B2 ScAl (Pm-3m), -0.5% biaxial strain in the (001) plane
functional: DFT (PBEsol)
DOS within ~0.2 eV of EF: 0.407 states/eV per atom
Fermi-surface average of vF: 4.497 10⁵ m/s
total energy per atom referenced to zero strain: 0.182 meV atom⁻¹
mean in-plane stress σ∥ (positive = tensile): -0.297 GPa

B2 CoFe (Pm-3m)
functional: PW91
remark: doubtful
DOS within ~0.2 eV of EF: 3.071 states/eV per atom
Fermi-surface average of vF: 1.773 10⁵ m/s
spin polarisation in the vicinity of the Fermi level: -18.18 %
largest on-site spin moment: 1.136 Bohr magnetons
experimental value: ordered moment 3 μB (B2, for Fe, ordered alloy, approximate value, polarised neutron diffraction)

Fe2CoNi (I4/mmm)
functional: DFT (PBE)
DOS within ~0.2 eV of EF: 1.018 states/eV per atom
Fermi-surface average of vF: 2.882 10⁵ m/s
spin polarisation in the vicinity of the Fermi level: -63.20 %
largest on-site spin moment: 2.626 Bohr magnetons

GaAl3S4 (I-42m), at 2.5 GPa
functional: AM05
DOS within ~0.2 eV of EF: 0.084 states/eV per atom

B27 TiSi, uniaxial strain ε = -1% along [001]
functional: DFT (r2SCAN)
DOS within ~0.2 eV of EF: 0.269 states/eV per atom
total energy per atom referenced to zero strain: 1.441 meV atom⁻¹
uniaxial tensile stress (negative in compression): -2.965 GPa

Ge₂Au₂Te₅ (P3̄m1, No. 164), in the Ge₂Sc₂Te₅ lattice
functional: DFT-LDA
DOS within ~0.2 eV of EF: 0.625 states/eV per atom

VPd₅Br₂, 2D sheet
functional: DFT (PBE)
DOS within ~0.2 eV of EF: 0.755 states/eV per atom
spin polarisation in the vicinity of the Fermi level: 68.21 %
largest on-site spin moment: 1.224 Bohr magnetons

GeSiCSn (Pmn2₁, No. 31)
functional: DFT-LDA
DOS within ~0.2 eV of EF: 0.279 states/eV per atom

Rh
functional: PW91
DOS within ~0.2 eV of EF: 1.322 states/eV per atom
Fermi-surface average of vF: 6.077 10⁵ m/s

CoPdNi₂ (I4/mmm, No. 139)
functional: DFT-LDA
DOS within ~0.2 eV of EF: 1.352 states/eV per atom
Fermi-surface average of vF: 2.501 10⁵ m/s
spin polarisation in the vicinity of the Fermi level: -74.79 %
largest on-site spin moment: 1.821 Bohr magnetons

layered perovskite Sr₂RuO₄, (001) in-plane biaxial strain of -2.4%, no out-of-plane cell relaxation
functional: DFT (PBE)
DOS within ~0.2 eV of EF: 0.429 states/eV per atom
mean in-plane stress σ∥ (positive = tensile): -10.09 GPa

Fe₂CoPd (Cmmm, No. 65), under biaxial strain of +2% in the (010) plane
functional: DFT (PBEsol)
DOS within ~0.2 eV of EF: 0.753 states/eV per atom
spin polarisation in the vicinity of the Fermi level: -55.73 %
largest on-site spin moment: 2.816 Bohr magnetons
mean in-plane stress σ∥ (positive = tensile): 1.082 GPa

VBC (P6̄m2, No. 187)
functional: DFT (PBE)
DOS within ~0.2 eV of EF: 0.625 states/eV per atom
Fermi-surface average of vF: 4.497 10⁵ m/s

MgSiPAs (R3m, No. 160)
functional: DFT (PBEsol)
DOS within ~0.2 eV of EF: 0.379 states/eV per atom
Fermi-surface average of vF: 3.465 10⁵ m/s

CoAgZn₂ (P4/mmm, No. 123), under biaxial strain of -0.5% in the (001) plane
functional: WC
remark: doubtful
DOS within ~0.2 eV of EF: 0.543 states/eV per atom

TaNbN2 (Pmma), +0.5% uniaxial strain along [010]
functional: PW91
DOS within ~0.2 eV of EF: 0.183 states/eV per atom

NbMo7 (C2/m)
functional: DFT (r2SCAN)
DOS within ~0.2 eV of EF: 0.523 states/eV per atom

PtRuNi₂Si₄ (Pm, No. 6)
functional: DFT-LDA
DOS within ~0.2 eV of EF: 0.276 states/eV per atom

Ru₂Ni (Fm3̄m, No. 225)
functional: RPBE
DOS within ~0.2 eV of EF: 1.756 states/eV per atom
Fermi-surface average of vF: 3.240 10⁵ m/s

Pb2HfRuO6 (P4/mmm), at 3 GPa
functional: DFT (PBE)
DOS within ~0.2 eV of EF: 0.319 states/eV per atom
spin polarisation in the vicinity of the Fermi level: -24.99 %
largest on-site spin moment: 0.918 Bohr magnetons

VTaSe₄ (P6̄m2, No. 187), under biaxial strain of +1.6% in the (0001) plane
functional: LDA (VWN)
DOS within ~0.2 eV of EF: 0.760 states/eV per atom
spin polarisation in the vicinity of the Fermi level: -23.52 %
largest on-site spin moment: 0.704 Bohr magnetons

Fe3Co3Ni4 (P4mm), -1% uniaxial strain along [001]
functional: DFT (PBE)
DOS within ~0.2 eV of EF: 0.823 states/eV per atom
spin polarisation in the vicinity of the Fermi level: -59.38 %
largest on-site spin moment: 2.646 Bohr magnetons
total energy per atom referenced to zero strain: 0.738 meV atom⁻¹
uniaxial tensile stress (negative in compression): -1.940 GPa

MgCNi3 (Pm-3m)
functional: RPBE
DOS within ~0.2 eV of EF: 0.895 states/eV per atom

FePtNi₆ (P4/mmm, No. 123), under biaxial strain of +1.5% in the (001) plane
functional: DFT (PBEsol)
DOS within ~0.2 eV of EF: 1.273 states/eV per atom
spin polarisation in the vicinity of the Fermi level: -61.81 %
largest on-site spin moment: 2.804 Bohr magnetons
total energy per atom referenced to zero strain: 3.975 meV atom⁻¹
mean in-plane stress σ∥ (positive = tensile): 3.785 GPa